First-principles data

Within GGA-PBEsol, neutral antisite Zn on the Al sublattice (site 2 of 2) in SnAl2ZnO6 in R3, No. 146 (supercell size: 40 atoms, reference: pure elements) is found to have a formation enthalpy of 5.94 eV.

A neutral Cd vacancy (next to 4 Te) in PbCd2STe2 in P3m1 (24-atom cell, from the pure elements) was studied in rev-vdW-DF2 (remark: doubtful: it relaxed to a cell whose proportions differ from the given one's by over 8%), where its formation enthalpy equals 2.04 eV.

A neutral Se-site vacancy (site 6 of 7) in MoTa4S3Se7 in R3m, No. 160 (supercell size: 45 atoms, reference: pure elements) was studied in PET-OMat-S (machine-learned potential) (remark: doubtful: it includes the strain energy of another functional's geometry), where its formation enthalpy equals 3.05 eV.

A neutral In vacancy in Y6PdIn2 in P-62m (27-atom cell, from the pure elements) was studied in HSE (remark: doubtful: it includes the strain energy of another functional's geometry), where its formation enthalpy equals 2.41 eV.

Neutral antisite Ta on the Ti sublattice (site 2 of 2) in Ta2Nb3Ti2C7 in Cm, No. 8 (supercell size: 42 atoms, reference: pure elements) was studied in r2SCAN+SOC (remark: doubtful: it includes the strain energy of another functional's geometry), where its formation enthalpy equals 0.71 eV.

Within LDA, a neutral In-site vacancy (next to 1 Ag, 6 In and 5 Ni) in In9AgNi5 in P31m, No. 157 (supercell size: 30 atoms, reference: pure elements) (remark: doubtful: it includes the strain energy of another functional's geometry) is found to have a formation enthalpy of 1.89 eV.

Within rVV10, a neutral S-site vacancy (next to 2 Mo and 1 Zr) in MoWZr2S8 in Pmm2, No. 25 (supercell size: 24 atoms, reference: pure elements) is found to have a formation enthalpy of 2.31 eV.

A neutral B-site vacancy in Ag2SbBS4 in Pmn21, No. 31 (supercell size: 32 atoms, reference: pure elements) was studied in GAM (remark: doubtful: it includes the strain energy of another functional's geometry), where its formation enthalpy equals 1.46 eV.

Within r²SCAN, neutral antisite Ge on the S sublattice (site 2 of 4) in GeSb2S4 in R3m, No. 160 (supercell size: 28 atoms, reference: pure elements) (remark: doubtful: it includes the strain energy of another functional's geometry) is found to have a formation enthalpy of 1.15 eV.

Within r²SCAN, a neutral Bi vacancy (site 2 of 3) in Ba5Bi3O in Fmmm (36-atom cell, from the pure elements) is found to have a formation enthalpy of 2.15 eV.

Within r2SCAN+SOC, a neutral N-site vacancy (site 2 of 2) in In6N2PAs3 in P1, No. 1 (supercell size: 24 atoms, reference: pure elements) (remark: doubtful: it includes the strain energy of another functional's geometry) is found to have a formation enthalpy of 0.56 eV.

Neutral antisite P on the N sublattice in Ga4NP3 in P3m1, No. 156 (supercell size: 32 atoms, reference: pure elements) was studied in PET-OMAD-S (machine-learned potential), where its formation enthalpy equals -0.95 eV.

Within r²SCAN, neutral antisite Ir on the Rh sublattice in RhIr3 in P4/mmm, No. 123 (Ir-rich limit, 32-atom supercell) is found to have a formation enthalpy of -0.04 eV.

A neutral Hg-site vacancy in HgPd5Se in P4/mmm, No. 123 (supercell size: 28 atoms, reference: pure elements) was studied in r2SCAN+SOC, where its formation enthalpy equals 2.31 eV.

Neutral antisite Zr on the Ge sublattice in NbZrGe2Sb2 in P4mm, No. 99 (supercell size: 24 atoms, reference: pure elements) was studied in HSE (remark: doubtful: it includes the strain energy of another functional's geometry), where its formation enthalpy equals 1.90 eV.

A neutral Zr-site vacancy in Zr2Hf2C3 in P-1, No. 2 (supercell size: 28 atoms, reference: pure elements) was studied in HSE (remark: doubtful: it includes the strain energy of another functional's geometry), where its formation enthalpy equals 6.00 eV.

Neutral antisite Ni on the Pd sublattice (next to 3 Ni and 9 Pd) in NiPd4 in R-3m, No. 166 (Pd-rich limit, 35-atom supercell) was studied in r²SCAN, where its formation enthalpy equals 0.34 eV.

Within GGA-PBEsol, a neutral C-on-N antisite in CoCN2 in P63/mmc (32-atom cell, from the pure elements) (remark: doubtful) is found to have a formation enthalpy of 1.10 eV.

Within HSE, a neutral Sb vacancy (site 6 of 6) in Ga5AlSb6 in Pm (24-atom cell, from the pure elements) (remark: doubtful: it includes the strain energy of another functional's geometry) is found to have a formation enthalpy of 3.34 eV.

A neutral Sn-site vacancy (site 2 of 3) in Sn3Au5In6Ag in P1, No. 1 (supercell size: 30 atoms, reference: pure elements) was studied in SevenNet-0 (machine-learned potential), where its formation enthalpy equals 0.34 eV.

A neutral Te self-interstitial in ZnCd3STe3 in R3m, No. 160 (supercell size: 32 atoms, reference: pure elements) was studied in PET-MAD-S 1.6 (machine-learned potential), where its formation enthalpy equals 1.59 eV.

A neutral Cd-on-Sn antisite in PbCdSn2Se4 in Pmmm (32-atom cell, from the pure elements) was studied in r²SCAN, where its formation enthalpy equals -0.46 eV.

A neutral Hg-site vacancy (site 2 of 3) in Zn3Hg3SeTe5 in Pm, No. 6 (supercell size: 24 atoms, reference: pure elements) was studied in HSE (remark: doubtful: it includes the strain energy of another functional's geometry), where its formation enthalpy equals 2.34 eV.

A neutral Cu-on-Ru antisite in RuCuO4 in Pnc2 (24-atom cell, from the pure elements) was studied in r2SCAN+rVV10, where its formation enthalpy equals 3.54 eV.